First-principles data

With RPBE//rev-vdW-DF2, we obtain for the MoF5* + H* -> MoF4* + HF* step on the Si-terminated Mo5Si3(110) slab (remark: this method puts whole depositions too far uphill) an energy change of the surface reaction, each species adsorbed on its own of 0.95 eV.
Calculations on the reaction CO2* → CO* + O* on Al-terminated RuAl(100) precovered with 11.2 CO per nm² (surface cell area 1.07 nm²) with optB88-vdW//rev-vdW-DF2 (remark: not checked against measurements; an adsorbed state may be short-lived; the layer rearranges into a higher form than its reference, and a lower one may exist) yield an energy change of the surface reaction, each species adsorbed on its own of 0.81 eV.
Calculations on the reaction Hf(CH3O)* + H* → Hf* + CH3OH* on Hf/N-terminated HfN(100) with r2SCAN+rVV10//rev-vdW-DF2 (remark: this method puts whole depositions too far uphill) yield an energy change of the surface reaction, each species adsorbed on its own of 2.49 eV.
With RPBE//r2SCAN+rVV10, we obtain for the reaction C2H5* → H* + C2H4(g) (β-hydride elimination; the group's β H atom goes to a surface As atom that is three or more bonds from its site) at two bonded surface atoms (In-C2H5 and bare As) on otherwise unpassivated InAs(110) surface (1.57 nm² surface cell) (remark: not checked against measurements; the initial surface has a lower form) a ΔE_rxn (separated products) of 0.54 eV and an energy change of reaction up to the adsorbed products of 0.64 eV.
Calculations on bond scission in CH3OH* to give CH3* and OH* on Mo(110) with a pre-existing N(CH3)2 adlayer of density 4.5 nm⁻² (surface cell area 1.12 nm²) with rev-vdW-DF2 (remark: not checked against measurements; the layer rearranges into a higher form than its reference, and a lower one may exist) yield an energy change of the surface reaction, each species adsorbed on its own of -1.61 eV.
With r2SCAN+rVV10//rev-vdW-DF2, we obtain for the reaction Ir(MeCp)(cod)* + O* → Ir(cod)* + cyclo[C(CH3)CH(O)CHCHCH]* on Ir(100) (cod: 1,5-cyclooctadiene) (remark: this method puts whole depositions too far uphill) an energy change of the surface reaction, each species adsorbed on its own of -3.63 eV.
With r2SCAN+rVV10//rev-vdW-DF2, we obtain for the elementary step cyclo[C(CH3)CH2CH2CH2CH2]* → cyclo[C(CH3)CH2CH2CH2CH]* + H* on ScSi(010) (Sc/Si termination, lattice parameters c < a < b) (remark: not checked against measurements) an energy change of the surface reaction, each species adsorbed on its own of 0.26 eV.
With RPBE//rev-vdW-DF2, we obtain for the reaction CH2CCH2* → CH2CCH* + H* on Pt(111) (remark: not checked against measurements) an energy change of the surface reaction, each species adsorbed on its own of 0.11 eV.
With RPBE//rev-vdW-DF2, we obtain for the reaction Si2H6* → 2 SiH3* on Si-terminated PtSi(011) (axes b < a < c) precovered with 15.8 Si per nm² (surface cell area 1.58 nm²) (remark: not checked against measurements; the surface itself rearranges; the layer rearranges into a lower form than its reference; the search may have missed a lower arrangement of the layer) an energy change of the surface reaction, each species adsorbed on its own of -1.31 eV.
Calculations on the reaction Al-O-H* + SiMe3(NMe2) → Al-O-SiMe3* + HNMe2 (next cycle's ligand exchange; following O-H* + AlMe3 → O-AlMe2* + CH4 and then O-AlMe2* + H2O → O-AlMe(OH)* + CH4 and then O-AlMe(OH)* + H2O → O-Al(OH)2* + CH4; the grafted Al is bonded to one O and one OH of the surface) on α-cristobalite SiO2(101) surface with 4.9 single silanol groups/nm² (1.63 nm² supercell) with RPBE//r2SCAN+rVV10 (remark: not checked against measurements; the starting surface has a lower form) yield an E_rxn (non-interacting reactants to non-interacting products) of -0.59 eV, an E_rxn at the preferred site among those considered (non-interacting reactants to non-interacting products) of -0.74 eV, a reaction energy ΔE from non-interacting reactants to adsorbed products, desorption not included of -0.41 eV and a desorption energy of the gaseous byproduct of -0.17 eV.
Calculations on the etch step HF(g) → F (on 1 Zr) + H (on 1 O) (HF splitting its H-F bond, starting over Zr and O) on fluorinated monoclinic ZrO2(001), with 7.5 bridging F per nm² (1.07 nm² surface cell) with HSE06-D3(BJ)//r2SCAN+rVV10 (remark: not checked against measurements) yield a reaction energy from separated reactants to product of -1.41 eV.
Calculations on the reaction Ga-O + HCl → Ga-Cl + H-O of one molecule with one Ga-O bond in InGaZnO4 glass (for cleavage of one typical Ga–O bond of length 1.84 Å, Ga center bound to 4 O, departing O bound to 2 Ga and 1 Zn, angles at O of 115° and 122° to the bond) with r2SCAN on r2SCAN+rVV10 geometries (remark: the same calculation in r2SCAN+rVV10 missed its lab check on reaction energies; a learned potential made the glass; other bonds change too; the search is unsure in glasses with a metal; the molecule falls apart with no barrier; the attacked bond doesn't fully break; includes a lasting rearrangement of the glass) yield an overall reaction energy from the free gas molecule and guest-free glass to the product (negative if downhill) of 1.37 eV.
Calculations on AlH(CH3)2* → Al(CH3)2* + H* on Br-precovered Al/Sc-terminated Al3Sc(111) (8.6 Br/nm²) (surface cell area 1.16 nm²) with rev-vdW-DF2 (remark: this method puts whole depositions too far uphill; the layer rearranges into a higher form than its reference, and a lower one may exist; an adsorbed state may be short-lived) yield an energy change of the surface reaction, each species adsorbed on its own of -0.61 eV.
With optB88-vdW//rev-vdW-DF2, we obtain for CH3CCHC(CH2)O(ads) → CH3CCHCCH2(ads) + O(ads) on Al/Cu-terminated θ-CuAl2(101) (remark: not checked against measurements) an energy change of the surface reaction, each species adsorbed on its own of -1.04 eV.
With RPBE//rev-vdW-DF2, we obtain for the fragmentation of adsorbed CH3CCHCCH into CH3CCHC and CH adspecies on Al-terminated Ni2Al3(10-11) (remark: not checked against measurements) an energy change of the surface reaction, each species adsorbed on its own of -1.00 eV.
Calculations on the reaction O-H* + O-SnBr3* → (O)2SnBr2* + HBr (later ligand exchange; following O-H* + SnBr4 → O-SnBr3* + HBr; the grafted Sn is bonded to one O and one OH of the surface) on hydroxylated rutile SnO2(110), with 4.7 terminal OH and 4.7 bridging OH per nm² (1.29 nm² cell) with rev-vdW-DF2//r2SCAN+rVV10 (remark: not checked against measurements; sensitive to the slab's thickness) yield a ΔE_rxn (separated products) of 1.24 eV, an energy change of reaction up to the adsorbed products of 0.99 eV and a desorption energy E_des (gaseous product) of 0.25 eV.
Calculations on the reaction SiHCl3* → SiHCl2* + Cl* on Ni/Si-terminated NiSi(111) with 1.9 dmap (1-dimethylamino-2-propoxide) per nm² preadsorbed (1.54 nm² cell, dmap: 1-dimethylamino-2-propoxide) with r2SCAN+rVV10//rev-vdW-DF2 (remark: not checked against measurements; the layer has a lower arrangement that the search missed) yield an energy change of the surface reaction, each species adsorbed on its own of -1.74 eV.
Calculations on the reaction H2* → 2 H* on Ni-terminated δ-Ni2Si(100) (axes b < a < c) precovered with 5.7 SiCl per nm² (surface cell area 1.05 nm²) with RPBE//rev-vdW-DF2 (remark: not checked against measurements) yield an energy change of the surface reaction, each species adsorbed on its own of -0.07 eV.
Calculations on the reaction Al(C2H5)F* → Al(C2H5)* + F* on Al-terminated NiAl(100) with r2SCAN+rVV10//rev-vdW-DF2 (remark: this method puts whole depositions too far uphill) yield an energy change of the surface reaction, each species adsorbed on its own of -0.36 eV.
With rev-vdW-DF2, we obtain for the splitting of adsorbed CN into C and N adatoms on Si/Ti-terminated Ti5Si3(0001) (remark: not checked against measurements; the program warned about an electronic state; an adsorbed atom has sunk below the surface) an energy change of the surface reaction, each species adsorbed on its own of -5.17 eV.
Calculations on the reaction Si-Si + HBr → Si-Br + H-Si of one molecule with one Si-Si bond in Si40C44H60 model of a-SiC:H at 42 at% H (for cleavage of one typical 2.31 Å bond between the Si under attack (bound to 1 H, 2 C, 1 Si) and the departing Si (bound to 2 C, 2 Si, at 103°, 113° and 114° to that bond)) with rev-vdW-DF2 on r2SCAN+rVV10 geometries (remark: the same calculation in r2SCAN+rVV10 missed its lab check on reaction energies; the glass is a bond-switching model) yield an overall reaction energy from the free gas molecule and guest-free glass to the product (negative if downhill) of 0.92 eV.
With HSE06-D3(BJ)//r2SCAN+rVV10, we obtain for the etch step (*Ge)(*GeH)GeF2 + F2(g) → (*GeH)GeF3 + *GeF (F2 breaking the Ge-Ge back bond; once the site has reacted with 1 HF) on Ge(110):H (1 H per top Ge) (1.36 nm² surface cell) (remark: not checked against measurements) a reaction energy from separated reactants to product of -6.41 eV.
With optB88-vdW//rev-vdW-DF2, we obtain for the reaction Cu(Cp)* + H* → Cu* + CpH* on Al/Cu-terminated η2-CuAl(001) (axes b < c < a) (remark: this method puts whole depositions too far uphill) an energy change of the surface reaction, each species adsorbed on its own of -0.23 eV.
With rev-vdW-DF2, we obtain for the splitting of adsorbed CN into C and N adatoms on Al/Co-terminated CoAl(110) (remark: not checked against measurements) an energy change of the surface reaction, each species adsorbed on its own of -0.11 eV.